gaseous Si(NMe2)2(OMe), name: bis(dimethylamido)(methoxo)silicon
functional: binary-encounter-Bethe (BEB) theory on G0W0 levels//ωB97X-D3(BJ)
remark: not checked against measurements
total electron-impact ionization cross section at 8 eV: 0.125 Å²
total electron-impact ionization cross section at 10 eV: 0.785 Å²
total electron-impact ionization cross section at 12 eV: 1.75 Å²
total electron-impact ionization cross section at 15 eV: 4.00 Å²
total electron-impact ionization cross section at 20 eV: 9.48 Å²
total electron-impact ionization cross section at 30 eV: 17.5 Å²